Compound; System; Theory; Remark; Magnesium-25 quadrupole coupling constant eQV_zz/h [MHz]; Voronoi atomic spin population ρ [electrons]
MgO (magnesium monoxide); defect pair of a H interstitial defect and a H interstitial defect, charge -1, spin 1/2, about D2h symmetry, nucleus: Mg with 6 O at 2.05 to 2.12 Å, 3.88 Å from the atom with the most spin, mean of 4 alike; PBEsol on HSE06 geometries; this charge is never the stable one; -1.74; 0.002